Calculated properties

NiSbTm [F-43m], electrons in the conduction band; r²SCAN+SOC (remark: The undoped crystal's own electrons and holes change the coefficient by 10 μV/K or more up to 10¹⁹ per cm³ at 600 K and up to 10²⁰ at 900 K, and the second set's often at heavier doping and lower temperature too. Those values, of which some even have their sign reversed, hang on the gap, and on giving electrons and holes the same relaxation time. In the DFT code and without spin-orbit coupling, HSE06 gives these bands a gap of 0.41 eV); absolute Seebeck coefficient S(T = 300 K) at doping level N = 1e+18 cm⁻³: -604 μV K⁻¹; absolute Seebeck coefficient S(T = 300 K) at doping level N = 1e+19 cm⁻³: -411 μV K⁻¹; absolute Seebeck coefficient S(T = 300 K) at doping level N = 1e+20 cm⁻³: -217 μV K⁻¹; absolute Seebeck coefficient S(T = 300 K) at doping level N = 1e+21 cm⁻³: -60 μV K⁻¹
FO4Sb3 [P2_1/c], electrons in the conduction band; HSE06+SOC; absolute Seebeck coefficient S(T = 300 K) at doping level N = 1e+18 cm⁻³: -591 μV K⁻¹; absolute Seebeck coefficient S(T = 300 K) at doping level N = 1e+19 cm⁻³: -393 μV K⁻¹; absolute Seebeck coefficient S(T = 300 K) at doping level N = 1e+20 cm⁻³: -197 μV K⁻¹; absolute Seebeck coefficient S(T = 300 K) at doping level N = 1e+21 cm⁻³: -52 μV K⁻¹
α-PbO2-type GeO2 [Pbcn], holes; HSE06+SOC; absolute Seebeck coefficient S(T = 300 K) at doping level N = 1e+18 cm⁻³: 647 μV K⁻¹; absolute Seebeck coefficient S(T = 300 K) at doping level N = 1e+19 cm⁻³: 449 μV K⁻¹; absolute Seebeck coefficient S(T = 300 K) at doping level N = 1e+20 cm⁻³: 256 μV K⁻¹; absolute Seebeck coefficient S(T = 300 K) at doping level N = 1e+21 cm⁻³: 102 μV K⁻¹
B2MgO5Sr [P2_1/c], hole carriers; r²SCAN+SOC (remark: The holes are so heavy that they may hop rather than move in bands, which the calculation assumes); absolute Seebeck coefficient S(T = 300 K) at doping level N = 1e+18 cm⁻³: 717 μV K⁻¹; absolute Seebeck coefficient S(T = 300 K) at doping level N = 1e+19 cm⁻³: 519 μV K⁻¹; absolute Seebeck coefficient S(T = 300 K) at doping level N = 1e+20 cm⁻³: 321 μV K⁻¹; absolute Seebeck coefficient S(T = 300 K) at doping level N = 1e+21 cm⁻³: 131 μV K⁻¹
SrAu2GeSe4 [I222], electrons; HSE06+SOC; absolute Seebeck coefficient S(T = 300 K) at doping level N = 1e+18 cm⁻³: -415 μV K⁻¹; absolute Seebeck coefficient S(T = 300 K) at doping level N = 1e+19 cm⁻³: -227 μV K⁻¹; absolute Seebeck coefficient S(T = 300 K) at doping level N = 1e+20 cm⁻³: -82 μV K⁻¹; absolute Seebeck coefficient S(T = 300 K) at doping level N = 1e+21 cm⁻³: -44 μV K⁻¹
Ca2PdF6 [Cmce], holes; r²SCAN+SOC (remark: The undoped crystal's own electrons and holes change the coefficient by 10 μV/K or more up to 10¹⁸ per cm³ at 900 K, and the second set's often at heavier doping and lower temperature too. Those values hang on the gap, and on giving electrons and holes the same relaxation time. r2SCAN usually makes a gap too narrow. HSE06 gives these bands a gap of 3.76 eV; The holes are so heavy that they may hop rather than move in bands, which the calculation assumes); absolute Seebeck coefficient S(T = 300 K) at doping level N = 1e+18 cm⁻³: 822 μV K⁻¹; absolute Seebeck coefficient S(T = 300 K) at doping level N = 1e+19 cm⁻³: 624 μV K⁻¹; absolute Seebeck coefficient S(T = 300 K) at doping level N = 1e+20 cm⁻³: 425 μV K⁻¹; absolute Seebeck coefficient S(T = 300 K) at doping level N = 1e+21 cm⁻³: 222 μV K⁻¹
ClH2NdO2 [P2_1/m], hole carriers; DFT-HSE06; absolute Seebeck coefficient S(T = 300 K) at doping level N = 1e+18 cm⁻³: 607 μV K⁻¹; absolute Seebeck coefficient S(T = 300 K) at doping level N = 1e+19 cm⁻³: 412 μV K⁻¹; absolute Seebeck coefficient S(T = 300 K) at doping level N = 1e+20 cm⁻³: 234 μV K⁻¹; absolute Seebeck coefficient S(T = 300 K) at doping level N = 1e+21 cm⁻³: 106 μV K⁻¹
microcline (AlKO8Si3), hole carriers; r²SCAN+SOC (remark: The holes are so heavy that they may hop rather than move in bands, which the calculation assumes); absolute Seebeck coefficient S(T = 300 K) at doping level N = 1e+18 cm⁻³: 726 μV K⁻¹; absolute Seebeck coefficient S(T = 300 K) at doping level N = 1e+19 cm⁻³: 528 μV K⁻¹; absolute Seebeck coefficient S(T = 300 K) at doping level N = 1e+20 cm⁻³: 329 μV K⁻¹; absolute Seebeck coefficient S(T = 300 K) at doping level N = 1e+21 cm⁻³: 129 μV K⁻¹
ordered In0.5Ga1.5O3 [Cm], electrons in the conduction band; HSE06+SOC; absolute Seebeck coefficient S(T = 300 K) at doping level N = 1e+18 cm⁻³: -324 μV K⁻¹; absolute Seebeck coefficient S(T = 300 K) at doping level N = 1e+19 cm⁻³: -144 μV K⁻¹; absolute Seebeck coefficient S(T = 300 K) at doping level N = 1e+20 cm⁻³: -38 μV K⁻¹
BaSr2O3 [P-3m1], electrons; HSE06+SOC; absolute Seebeck coefficient S(T = 300 K) at doping level N = 1e+18 cm⁻³: -523 μV K⁻¹; absolute Seebeck coefficient S(T = 300 K) at doping level N = 1e+19 cm⁻³: -326 μV K⁻¹; absolute Seebeck coefficient S(T = 300 K) at doping level N = 1e+20 cm⁻³: -146 μV K⁻¹; absolute Seebeck coefficient S(T = 300 K) at doping level N = 1e+21 cm⁻³: -38 μV K⁻¹
FNZn2 [Pna2_1], electrons in the conduction band; HSE06+SOC; absolute Seebeck coefficient S(T = 300 K) at doping level N = 1e+18 cm⁻³: -372 μV K⁻¹; absolute Seebeck coefficient S(T = 300 K) at doping level N = 1e+19 cm⁻³: -184 μV K⁻¹; absolute Seebeck coefficient S(T = 300 K) at doping level N = 1e+20 cm⁻³: -55 μV K⁻¹
F6GaLa [Fm-3m], hole carriers; HSE06+SOC (remark: The holes are so heavy that they may hop rather than move in bands, which the calculation assumes); absolute Seebeck coefficient S(T = 300 K) at doping level N = 1e+18 cm⁻³: 852 μV K⁻¹; absolute Seebeck coefficient S(T = 300 K) at doping level N = 1e+19 cm⁻³: 654 μV K⁻¹; absolute Seebeck coefficient S(T = 300 K) at doping level N = 1e+20 cm⁻³: 455 μV K⁻¹; absolute Seebeck coefficient S(T = 300 K) at doping level N = 1e+21 cm⁻³: 257 μV K⁻¹